DFT results

Formula & Case & Functional & Remark & Result \\
\hline
cubic diamond (carbon) & O$_{\mathrm{C}}$ center, in the q = -2 charge state & r²SCAN & such values missed their lab check & C 1s binding-energy shift from the defect-free crystal in the initial-state approximation (average of 2 atoms 1.4 Å from the defect center) -0.22 eV; carbon 1s initial-state core-level shift (CLS) in binding energy with respect to the pristine crystal, for the one atom with the lower value among 2 inequivalent types 2.1 Å from the center of the defect -5.28 eV; C 1s BE shift vs. defect-free bulk in the initial-state approximation (single atom 2.1 Å from the defect centre, higher-valued of 2 environments at this distance) -5.15 eV; C 1s binding-energy shift from the defect-free crystal in the initial-state approximation (average of 4 atoms 2.3 Å from the defect center) -1.35 eV; C 1s binding-energy shift from the defect-free crystal in the initial-state approximation (average of 2 atoms 2.5 Å from the defect center) -1.15 eV; mean C 1s BE shift vs. defect-free bulk in the initial-state approximation (2 atoms 2.6 Å from the defect centre, lower-valued of 2 groups at this distance) -1.94 eV \\
4H-silicon carbide & C$_{\mathrm{i}}$–O$_{\mathrm{i}}$ center, 4H polytype, +2 charge state, C site with 4 Si neighbors at 1.88–1.90 Å & r²SCAN & such values missed their lab check & C 1s XPS binding energy shift from the pristine host (initial-state approximation, one atom 3.3 Å away from the defect center) 0.64 eV; C 1s binding-energy shift from the defect-free crystal in the initial-state approximation (average of 2 atoms 3.8 Å from the defect center) 0.78 eV \\